{"formula": "wurtzite-type GaN with magnesium substituted on 25% and niobium on 12.5% of the cation sites", "case": "single-domain, fully relaxed Ga30Mg12Nb6N48 supercell, one special quasi-random structure", "xc": "r2SCAN+rVV10", "clamped-ion piezoelectric constant e33 [C/m²]": -0.79, "internal-strain part of the piezoelectric constant e33 [C/m²]": 2.08, "clamped-ion elastic constant C33 [GPa]": 389}
{"formula": "GaN (wurtzite), Sc content 25% of cation sites", "case": "film orientation (0001), +3% biaxial strain, single quasi-random Ga36Sc12N48 supercell, mono-domain", "xc": "r2SCAN+rVV10", "clamped-ion piezoelectric constant e33 [C/m²]": -0.71, "internal-strain part of the piezoelectric constant e33 [C/m²]": 3.08, "clamped-ion elastic constant C33 [GPa]": 349}
{"formula": "polar orthorhombic (Pca21) Hf0.5Zr0.5O2 with Al on 12.5% of the cation sites, Si on 6.25% of the cation sites and compensating vacancies on 3.12% of the O sites", "case": "stress-free, one quasi-random Hf13Zr13Al4Si2O62 cell, single domain, axis 1 the long one and 3 along the polarization as counted from fluorite", "xc": "r2SCAN+rVV10", "remark": "the polar phase is strongly distorted; functionals disagree widely", "clamped-ion piezoelectric constant e33 [C/m²]": 0.39, "internal-strain part of the piezoelectric constant e33 [C/m²]": -1.90}
{"formula": "Al0.83Sc0.17N (wurtzite), Gd content 8.33% of cation sites", "case": "single-domain, fully relaxed Al36Sc8Gd4N48 supercell, one special quasi-random structure", "xc": "r2SCAN+rVV10", "clamped-ion piezoelectric constant e33 [C/m²]": -0.52, "internal-strain part of the piezoelectric constant e33 [C/m²]": 2.60, "clamped-ion elastic constant C33 [GPa]": 386}